First-principles data

r2SCAN meta-GGA gives ThPtAl in P-62m a calculated band gap of 0.0 eV.
r2SCAN meta-GGA predicts that a (101̄) slab of La₆Rh₃Pd in P2₁/m has a specific surface energy of 0.7 J/m².
r2SCAN+U with independent particles and HSE06's gap, at 589 nm gives CuCr₂O₄ in I4₁/amd (gap: HSE06, wavelength: 589, thickness: 30) a sub-direct-gap refractive index n(589 nm) of 2.79 and an optical birefringence at λ = 589 nm (provided ħω is below the direct bandgap) of 0.253.
G₀W₀@HSE06 (with r2SCAN's spin-orbit coupling added) gives Sr₂Sb₂O₇ in Imma (start: HSE06) a smallest direct quasiparticle gap from G0W0 on top of HSE06, including SOC of 4.83 eV and a minimum direct gap minus fundamental gap (G0W0 on HSE06, with spin-orbit coupling) of 0.31 eV.
G₀W₀@r2SCAN (with r2SCAN's spin-orbit coupling added) gives CsZnScTe3 in Cmcm a minimum vertical band gap from one-shot GW with spin-orbit coupling of 2.04 eV and a calculated G0W0+SOC direct–fundamental gap difference of 0.00 eV.
r2SCAN meta-GGA predicts that a (100) slab of orthorhombic Lu₂Mo₃O₁₂ has a specific surface energy of 0.4 J/m².
G₀W₀@r2SCAN predicts that TaO in Pm-3m has a hot-electron lifetime at 2 eV (G0W0) of 4.5 fs, a λ_IMFP of electrons at an energy of 2 eV (G0W0) of 2.0 nm, a λ_IMFP of electrons at an energy of 5 eV (G0W0) of 1.0 nm, a τ_h at 2 eV (G₀W₀) of 7.1 fs and a G0W0 hole inelastic mean free path at 2 eV of 3.3 nm.
r2SCAN meta-GGA predicts that Zr₄RhAg in P4/mmm has a V/N of 20 Å3/atom.